Simulation summary

With LDA on r2SCAN+rVV10 geometries, we obtain for an unsupported (101) nanosheet comprising 6 cationic layers of t-Hf$_{0.5}$Zr$_{0.5}$O$_{2}$ (P42/nmc) (indexed on a 3.6 × 3.6 × 5.2 Å cell, Hf and Zr in alternate planes, 1×2 cell, bare, doped with 1 Si for Hf per 90 Å² cell, dopants in the outermost cation layer at the face with the lower vacuum level before doping) (remark: not checked against measurements) a ΔE$_{sol}$ (reactant α-cristobalite, product m-HfO$_{2}$) of 0.609 eV per Si and a ΔE$_{vac}$(doped) − ΔE$_{vac}$(undoped), both taken as the originally higher-E$_{vac}$ face minus the originally lower one of -0.28 eV. With LDA on r2SCAN+rVV10 geometries, we obtain for an unsupported (101) nanosheet comprising 6 cationic layers of t-ZrO$_{2}$ (P42/nmc) (surface-doped with 1 Si for Zr per 91 Å² cell (outermost cation layer), 1×2, clean, cell for indices 3.6 × 3.6 × 5.2 Å) (remark: not checked against measurements) a ΔE$_{sol}$ (reactant α-cristobalite, product m-ZrO$_{2}$) of 0.630 eV per Si and a ΔE$_{vac}$(doped) − ΔE$_{vac}$(undoped) with ΔE$_{vac}$ taken as dopant-side face minus far face of 0.40 eV.